{"formula": "AgCuZnSiTe₄", "sg": "I-4, #82", "case": "silicon vacancy (VSi)", "xc": "r2SCAN+rVV10 with HSE06 band edges", "remark": "further charges may be stable", "N_unpaired (q = -1)": 1}
{"formula": "LiNbO3-type MgTiO₃", "case": "fluorine incorporated on the oxygen sublattice (FO)", "xc": "r2SCAN with HSE06 band edges", "remark": "further charges may be stable", "N_unpaired (q = +1)": 0.00, "N_unpaired (q = 0)": 1}
{"formula": "CaMg3SiN4", "sg": "I41/a", "case": "C on N's site, site 16f at 0.05 0.43 0.7", "xc": "r2SCAN with HSE06 band edges", "N_unpaired (q = +1)": 2, "N_unpaired (q = 0)": 1, "N_unpaired (q = -1)": 0.00}
{"formula": "Y(BH₄)₃", "sg": "Fm-3c, #226", "case": "silicon incorporated on the boron sublattice (SiB)", "xc": "r2SCAN with HSE06 band edges", "N_unpaired (q = +1)": 0.00, "N_unpaired (q = 0)": 1, "N_unpaired (q = -1)": 0.00}
{"formula": "Ag₂MgGeS₄", "sg": "I-4, #82", "case": "aluminum incorporated on the germanium sublattice (AlGe)", "xc": "r2SCAN with HSE06 band edges", "N_unpaired (q = 0)": 1, "N_unpaired (q = -1)": 0.00}
{"formula": "Al₂SbAs", "sg": "P-4m2, #115", "case": "interstitial antimony (Sbᵢ)", "xc": "r2SCAN+rVV10 with HSE06 band edges", "N_unpaired (q = +3)": 0.00, "N_unpaired (q = +2)": 1, "N_unpaired (q = +1)": 0.00, "N_unpaired (q = 0)": 1, "N_unpaired (q = -1)": 0.00}
{"formula": "SrCa₂Se₃", "sg": "P-3m1, #164", "case": "interstitial selenium (Seᵢ)", "xc": "r2SCAN+rVV10 with HSE06 band edges", "N_unpaired (q = +2)": 0.00, "N_unpaired (q = +1)": 1, "N_unpaired (q = 0)": 0.00}
{"formula": "CaPt₃O₆", "sg": "Cmmm, #65", "case": "chlorine incorporated on the oxygen sublattice (ClO), Wyckoff position 8p at (0.21, 0.37, 0)", "xc": "r2SCAN with HSE06 band edges", "remark": "further charges may be stable", "N_unpaired (q = +1)": 0.00, "N_unpaired (q = 0)": 1}
{"formula": "wurtzite MgTe", "sg": "P63mc", "case": "Ni on Mg's site", "xc": "r2SCAN+rVV10 with HSE06 band edges", "N_unpaired (q = +1)": 3, "N_unpaired (q = 0)": 2, "N_unpaired (q = -1)": 1}
{"formula": "Mg₃ZnO₄", "sg": "Cm, #8", "case": "cobalt incorporated on the magnesium sublattice (CoMg), Wyck. 2a, frac. coords. 0.25 0 0.92", "xc": "r2SCAN with HSE06 band edges", "N_unpaired (q = +2)": 5, "N_unpaired (q = +1)": 4, "N_unpaired (q = 0)": 3}
{"formula": "Zr2ON2", "sg": "P1", "case": "N vacancy, site 1a at 0.49 0.8 0.52", "xc": "r2SCAN with HSE06 band edges", "remark": "further charges may be stable", "N_unpaired (q = +3)": 0.00, "N_unpaired (q = +2)": 1, "N_unpaired (q = +1)": 0.00}
{"formula": "Ca2V2O7", "sg": "C2/m", "case": "Li on Ca's site", "xc": "r2SCAN with HSE06 band edges", "N_unpaired (q = 0)": 1, "N_unpaired (q = -1)": 0.00}
{"formula": "BaHf2O5", "sg": "C2/m", "case": "O vacancy, site 4i at 0.3 0 0.62", "xc": "r2SCAN with HSE06 band edges", "remark": "further charges may be stable", "N_unpaired (q = +2)": 0.00, "N_unpaired (q = +1)": 1, "N_unpaired (q = 0)": 0.00}
{"formula": "Sr2TaN3", "sg": "C2/c", "case": "S on N's site, site 8f at 0.17 0.34 0.37", "xc": "r2SCAN with HSE06 band edges", "N_unpaired (q = +1)": 0.00, "N_unpaired (q = 0)": 1, "N_unpaired (q = -2)": 1}
{"formula": "4H-SnS₂", "case": "sulfur antisite on the tin site (SSn)", "xc": "r2SCAN+rVV10 with HSE06 band edges", "remark": "further charges may be stable", "N_unpaired (q = +1)": 1, "N_unpaired (q = 0)": 0.00}
{"formula": "CsRb₂CdH₅", "sg": "I4/mcm, #140", "case": "chromium incorporated on the cadmium sublattice (CrCd)", "xc": "r2SCAN with HSE06 band edges", "N_unpaired (q = +1)": 3, "N_unpaired (q = 0)": 4, "N_unpaired (q = -1)": 5}
{"formula": "Tb₃CuSiSe₇", "sg": "P6₃, #173", "case": "cobalt incorporated on the copper sublattice (CoCu)", "xc": "r2SCAN with HSE06 band edges", "N_unpaired (q = +1)": 3, "N_unpaired (q = 0)": 2, "N_unpaired (q = -1)": 1}
{"formula": "BaLa₂O₄", "sg": "Fd-3m, #227", "case": "interstitial oxygen (Oᵢ)", "xc": "r2SCAN with HSE06 band edges", "N_unpaired (q = +1)": 1, "N_unpaired (q = 0)": 0.00, "N_unpaired (q = -2)": 0.00}
{"formula": "tellurantimony (Sb₂Te₃)", "case": "vanadium incorporated on the antimony sublattice", "xc": "r2SCAN+rVV10 with HSE06 band edges", "remark": "further charges may be stable", "N_unpaired (q = -1)": 3}
{"formula": "Sr2GaAlSe5", "sg": "Cmc21", "case": "Mg on Ga's site", "xc": "r2SCAN+rVV10 with HSE06 band edges", "remark": "further charges may be stable", "N_unpaired (q = 0)": 1, "N_unpaired (q = -1)": 0.00}
{"formula": "hexagonal BaTiO₃", "case": "interstitial titanium (Tiᵢ)", "xc": "r2SCAN with HSE06 band edges", "remark": "further charges may be stable; The perfect crystal gains by a distortion that a defect or a carrier set off in another calculation, so it is probably unstable at 0 K, and these numbers are for the undistorted form", "N_unpaired (q = +4)": 0.00, "N_unpaired (q = +3)": 1}
{"formula": "perovskite YScO₃", "case": "oxygen vacancy (VO), 8d: 0.19, 0.57, 0.69", "xc": "r2SCAN with HSE06 band edges", "remark": "further charges may be stable", "N_unpaired (q = +2)": 0.00, "N_unpaired (q = +1)": 1, "N_unpaired (q = 0)": 0.00, "N_unpaired (q = -1)": 1, "N_unpaired (q = -2)": 0.00}
{"formula": "Ti2O(PO4)2", "sg": "P-1", "case": "interstitial H", "xc": "r2SCAN with HSE06 band edges", "N_unpaired (q = +1)": 0.00, "N_unpaired (q = 0)": 1, "N_unpaired (q = -1)": 0.00}
{"formula": "Ba₂Cu₂Cd₂S₅", "sg": "C2/m, #12", "case": "nitrogen incorporated on the sulfur sublattice (NS), Wyckoff position 4i (0.13, 0, 0.44)", "xc": "r2SCAN with HSE06 band edges", "N_unpaired (q = +1)": 0.00, "N_unpaired (q = 0)": 1, "N_unpaired (q = -1)": 0.00}
{"formula": "wurtzite BeO", "sg": "P63mc", "case": "interstitial Be", "xc": "r2SCAN with HSE06 band edges", "remark": "further charges may be stable", "N_unpaired (q = +2)": 0.00, "N_unpaired (q = +1)": 1, "N_unpaired (q = 0)": 0.00}
{"formula": "scheelite-type SrWO₄", "case": "interstitial strontium (Srᵢ)", "xc": "r2SCAN with HSE06 band edges", "remark": "further charges may be stable", "N_unpaired (q = +2)": 0.00, "N_unpaired (q = +1)": 1, "N_unpaired (q = 0)": 2}
{"formula": "MgCd₂Se₂S", "sg": "Cmc2₁, #36", "case": "chromium incorporated on the magnesium sublattice (CrMg)", "xc": "r2SCAN+rVV10 with HSE06 band edges", "N_unpaired (q = +2)": 2, "N_unpaired (q = +1)": 3, "N_unpaired (q = 0)": 4, "N_unpaired (q = -1)": 5}
{"formula": "ZnAlSbTe", "sg": "R3m, #160", "case": "europium incorporated on the zinc sublattice (EuZn)", "xc": "r2SCAN+rVV10 with HSE06 band edges", "N_unpaired (q = 0)": 7}
{"formula": "AlSnSbO₆", "sg": "P-31c, #163", "case": "oxygen vacancy (VO)", "xc": "r2SCAN with HSE06 band edges", "remark": "further charges may be stable", "N_unpaired (q = +2)": 0.00, "N_unpaired (q = +1)": 1, "N_unpaired (q = 0)": 0.00}
{"formula": "SrCa₂P₂", "sg": "P-3m1, #164", "case": "oxygen incorporated on the phosphorus sublattice (OP)", "xc": "r2SCAN+rVV10 with HSE06 band edges", "N_unpaired (q = +1)": 0.00, "N_unpaired (q = 0)": 1}
{"formula": "Y₄Zr₃O₁₂", "sg": "P-1, #2", "case": "magnesium incorporated on the yttrium sublattice (MgY), Wyckoff position 2i (0.3, 0.13, 0.61)", "xc": "r2SCAN with HSE06 band edges", "remark": "further charges may be stable", "N_unpaired (q = +2)": 1, "N_unpaired (q = 0)": 1, "N_unpaired (q = -1)": 0.00}
{"formula": "wurtzite-derived ZnSiN₂", "case": "carbon incorporated on the nitrogen sublattice (CN), Wyck. 4a, frac. coords. 0.11 0.15 0.41", "xc": "r2SCAN with HSE06 band edges", "N_unpaired (q = +1)": 2, "N_unpaired (q = 0)": 1, "N_unpaired (q = -1)": 0.00}